Simulation summary

| Compound | Space group | Case | Functional | Remark | Result |
|---|---|---|---|---|---|
| gallium(II) sulfide | R$\bar{3}$m, no. 166 | Va$_{Ga}$, in the growth environment that most promotes this defect | r2SCAN+rVV10 with HSE06 band edges | further charges may be stable | formation energy (charge +1, Fermi level at VBM) 3.21 eV; formation energy (charge 0, Fermi level at VBM) 2.49 eV; formation energy (charge -1, Fermi level at VBM) 2.59 eV; formation energy (charge -2, Fermi level at VBM) 4.70 eV; formation energy (charge -3, Fermi level at VBM) 6.72 eV |
| (103) SrFeCoGe$_{2}$ surface | I$\bar{4}$m2, no. 119 | a half-occupied layer of Fe termination above Ge | DFT-r2SCAN | - | WF 3.47 eV |
| (100) Zr$_{5}$Al$_{3}$ surface | I4/mcm, no. 140 | Zr termination above Al | DFT-r2SCAN | - | surface energy per unit area 1.93 J/m^2 |
| (101) NdCoSi$_{3}$ surface | I4mm, no. 107 | Nd termination above Si | DFT-r2SCAN | - | WF 2.20 eV |
| MgHgSn$_{2}$As$_{4}$ | I$\bar{4}$, no. 82 | Al$_{Sn}$, Wyckoff 2b, (x, y, z) = (0, 0, 0.5) | DFT-HSE06 | - | transition level ε(0/-1) measured from the VBM 0.01 eV; transition level ε(0/-1) measured down from the CBM 0.44 eV |
| Ag2TeSeS2 (010) surface | No. 9 | top layer S, then Ag | r2SCAN+rVV10 | - | surface energy per unit area 0.51 J/m^2 |
| BaPtCl6 | C2/c | O on Cl's site, site 8f at 0.2 0.49 0.5, in equilibrium with the phases into which the crystal would decompose | r2SCAN+rVV10 with HSE06 band edges | - | formation energy (charge +1, Fermi level at VBM) 1.59 eV; formation energy (charge 0, Fermi level at VBM) 1.63 eV; formation energy (charge -1, Fermi level at VBM) 3.77 eV |
| α-Ga$_{4}$GeO$_{8}$ | C2/m, no. 12 | Mg$_{Ga}$, crystallographic site 4i, (x, y, z) = (0.24, 0, 0.64) | DFT-HSE06 | further charges may be stable | zero-phonon line energy E$_{ZPL}$ for capture of an electron by the defect with charge 0 3.35 eV; reorganisation energy λ for electron capture by a centre of charge 0 1.38 eV; mean energy of the phonons coupled to electron capture by a center of charge 0 58 meV; lower limit on the Huang–Rhys factor for electron capture by a center of charge 0 24.0; classical electron capture barrier ΔE$_{b}$ (initial charge 0) 0.70 eV; luminescence peak if a centre of charge 0 captures an electron radiatively 1.96 eV |
| (0001) ScSiTe$_{3}$ surface | P$\bar{3}$1m, no. 162 | 3 Te termination above Si, from the bulk band edges | r2SCAN+rVV10 | - | EA 4.83 eV |
| (001) BaTb$_{2}$S$_{4}$ surface | Pnma, no. 62 | S termination above BaS, from the bulk band edges | r2SCAN+rVV10 | 4f levels left out | EA 3.84 eV |
| Rb2CdCl4 | I4/mmm | (110) surface, ending in half a plane of Cl over Rb2CdCl2, from the bulk band edges | DFT-HSE06 | - | EA 3.43 eV |
| ordered AlSb$_{0.5}$As$_{0.5}$ | I$\bar{4}$2d, no. 122 | Va$_{Al}$ | r2SCAN+rVV10 with HSE06 band edges | further charges may be stable | transition level ε(+1/0) measured from the VBM 0.49 eV; transition level ε(+1/0) measured down from the CBM 1.34 eV; transition level ε(0/-1) measured from the VBM 0.49 eV; transition level ε(0/-1) measured down from the CBM 1.33 eV; transition level ε(-1/-2) measured from the VBM 0.72 eV; transition level ε(-1/-2) measured down from the CBM 1.11 eV |